{"compound": "ordered Hf0.5Zr0.5O2", "space_group": "Pc, monoclinic", "system": "complex of Ta at the Hf position and Al at the Hf position, compositionally ordered alloy", "method": "DFT-HSE06", "remark": "some electrons of Al_Hf–Ta_Hf(-5) may be the host's own; Al_Hf–Ta_Hf(-5) may not be converged; shallow levels aren't counted", "lowest charge at which the defect is stable [e]": -5}
{"compound": "monoclinic HfO2", "system": "complex of Sc at the Hf position and Ba at the Hf position", "method": "DFT-HSE06", "remark": "shallow levels aren't counted", "lowest charge at which the defect is stable [e]": -3}